3R-niobium diselenide, -1.5% biaxial strain in the (0001) plane by optB88-vdW => density of states within about 0.2 eV of the Fermi level 0.923 states/eV per atom, mean Fermi velocity 2.325 10⁵ m/s, energy relative to the unstrained cell 5.528 meV/atom, mean in-plane stress, positive in tension -2.776 GPa